DFT results

The (001) face of Cs2Cd3Te4 (Ibam, no. 72) was studied in r2SCAN+rVV10 (remark: may be polar), where its surface energy per unit area equals 0.70 J/m^2.
Within vdW-DF3-opt2, Ti2Nb2C3Br2 (P-3m1, no. 164) is found to have a crystal density of 6.20 g/cm3, an E_hull (compound itself excluded from the hull) of 35 meV per atom and a total DOS at the Fermi energy of 0.54 per eV per atom.
Within r2SCAN+U, SrMn(CO3)2 (P-1, no. 2) is found to have a magnetic moment of 0.00 Bohr magnetons per atom.
MgB2C (Cmmm, no. 65) (spin-orbit: if heavy) was studied in r2SCAN, where its electrical resistivity of a square nanowire 8 nm wide at 300 K (r2SCAN, with any SOC correction) equals 22.2 uOhm cm.
Within r2SCAN+rVV10, SrHfP2 (R-3m, no. 166) is found to have a calculated electronic band gap of 0.00 eV.
The (100) face of ZnSnAs2 (P-42c, no. 112) was studied in r2SCAN+rVV10, where its surface energy per unit area equals 0.91 J/m^2.
Within r2SCAN+U, KCuIn2O4 (P-3m1, no. 164) is found to have a volume per atom of 14.1 Å³ per atom.
Within PBEsol, Sc2Mg12N3 (R-3m, no. 166) is found to have a bulk modulus B0 of 56 GPa.